Computed values

With r2SCAN, we obtain for Sc4V6C9 (C2/m) a crystal density of 4.88 g/cm³, a formation energy with respect to competing phases of 46 meV atom⁻¹, a cohesive energy of 6.54 eV per atom and a density of states at the Fermi energy of 0.35 per eV per atom.